{"compound": "monocation [CdF(H2O)5]⁺ in water solution", "system": "singlet state, octahedral geometry", "method": "B3LYP-D4/C-PCM with no outer waters", "Cd–F bond length [Å]": 2.137, "d_min(Cd–OH2) [Å]": 2.357, "length of the longest cadmium–water bond [Å]": 2.378}